Calculated properties

According to MACE-MPA-0 (machine-learned potential), Nb3Au intermetallic in Fm-3m has a mixing energy relative to Nb and Au in the Im-3m structure of 72.82 meV atom⁻¹. At the MACE-MPA-0 (machine-learned potential) level, NbAu3 intermetallic in Fm-3m (remark: doubtful: the cell and its end members may not have kept one structure) shows a mixing energy relative to Nb and Au in the Im-3m structure of -19.87 meV atom⁻¹.